La2Ir4NiGe3 in P-4m2; DFT-PBEsol; average DOS within approximately ±0.4 eV of the Fermi level: 0.653 states/eV per atom
TiCu2F8 in P-3m1; BLYP; average DOS within approximately ±0.4 eV of the Fermi level: 0.980 states/eV per atom; spin polarization near the Fermi level: -28.00 %; maximum atom-resolved spin moment: 0.324 μB
MgMoIr2 in P4/mmm, Ru replacing Ir, site fraction 1/16; r2SCAN+SOC; average DOS within approximately ±0.4 eV of the Fermi level: 0.600 states/eV per atom
Hf4Ni4BiSb3 in Fmm2; HSEsol (remark: doubtful: the average over energy may be far from the value at the Fermi level itself, and can even change the other way); average DOS within approximately ±0.4 eV of the Fermi level: 0.440 states/eV per atom
NbV4B6 in Cmmm, Mo replacing vanadium (site 2 of 2), site fraction 1/16; DFT-PBEsol; average DOS within approximately ±0.4 eV of the Fermi level: 0.374 states/eV per atom
NbMoSe3Te in P-3m1, Cl replacing Te, site fraction 1/6; hybrid DFT (HSE06); average DOS within approximately ±0.4 eV of the Fermi level: 0.321 states/eV per atom
Y7ScSi8 in C2/m, pair in the close arrangement; DFT-PBEsol; average DOS within approximately ±0.4 eV of the Fermi level: 0.543 states/eV per atom; pair association energy (negative favors association): -0.033 eV
CaTi2Ir3 in P4/mmm, neutral interstitial Ir, 54-atom supercell; hybrid DFT (HSE06) (remark: doubtful); average DOS within approximately ±0.4 eV of the Fermi level: 0.330 states/eV per atom
Pd3Ag2Sn in C2/m, Cd substituting for Pd (next to 6 Ag, 4 Pd and 2 Sn), 1 in 18; DFT-PBEsol; average DOS within approximately ±0.4 eV of the Fermi level: 0.306 states/eV per atom
titanium(II) telluride (TiTe) in P4/nmm; DFT (r2SCAN); average DOS within approximately ±0.4 eV of the Fermi level: 0.713 states/eV per atom
Fe2Co3Ir7 in Cmmm; optB88-vdW; average DOS within approximately ±0.4 eV of the Fermi level: 1.260 states/eV per atom; spin polarization near the Fermi level: -2.68 %; maximum atom-resolved spin moment: 2.479 μB
SrPt3P in C2/m; HSE12s (remark: doubtful: the cell's symmetry or starting geometry may have kept it from a lower structure); average DOS within approximately ±0.4 eV of the Fermi level: 0.318 states/eV per atom
Y2Pd3CuGa4 in P-4m2, neutral Ga vacancy (site 1 of 3), 30-atom supercell; DFT-PBEsol; average DOS within approximately ±0.4 eV of the Fermi level: 0.549 states/eV per atom
Hf5TiN6 in P2/m; DFT (LDA); average DOS within approximately ±0.4 eV of the Fermi level: 0.333 states/eV per atom
Zr2InAl in P4/mmm, Zn replacing Al, site fraction 1/8; r2SCAN+SOC; average DOS within approximately ±0.4 eV of the Fermi level: 0.634 states/eV per atom
Hf6CuZn5 in C2/m, Au replacing Zn (site 1 of 3), site fraction 1/10; r2SCAN+SOC; average DOS within approximately ±0.4 eV of the Fermi level: 0.607 states/eV per atom
TiV5Sn2 in P-4m2; r2SCAN+SOC; average DOS within approximately ±0.4 eV of the Fermi level: 1.295 states/eV per atom
La2Nb25C27 in Immm, close pair; DFT-PBEsol; average DOS within approximately ±0.4 eV of the Fermi level: 0.361 states/eV per atom
Pd8InSn2 in Immm; rev-vdW-DF2; average DOS within approximately ±0.4 eV of the Fermi level: 0.344 states/eV per atom
CdO in Fm-3m, As substituting for O, 12.5% As; hybrid DFT (HSE06); average DOS within approximately ±0.4 eV of the Fermi level: 0.265 states/eV per atom
HfNb2TiO8 in C2, neutral O vacancy (next to 1 Hf and 2 Nb), 36-atom supercell; DFT (r2SCAN); average DOS within approximately ±0.4 eV of the Fermi level: 0.296 states/eV per atom; spin polarization near the Fermi level: 47.86 %; net spin magnetic moment per cell: 4.442 μB; maximum atom-resolved spin moment: 0.670 μB
Y3PdAg2 in P4/mmm, Au replacing Pd, site fraction 1/4; DFT (LDA); average DOS within approximately ±0.4 eV of the Fermi level: 0.785 states/eV per atom
PtNiCu2Al6 in Cm, Mn replacing Pt, site fraction 1/4; DFT-PBEsol; average DOS within approximately ±0.4 eV of the Fermi level: 0.258 states/eV per atom
HfNi6Si4 in P-6m2, neutral Ni vacancy (12-fold site), 33-atom cell; hybrid DFT (HSE06) (remark: doubtful: the average over energy may be far from the value at the Fermi level itself, and can even change the other way); average DOS within approximately ±0.4 eV of the Fermi level: 0.335 states/eV per atom